Computed values

1. Ti$_{2}$Ta$_{5}$C$_{7}$ [R-3m, #166]: HSEsol N(E) within ~0.4 eV of E$_{F}$ 0.231 states/eV per atom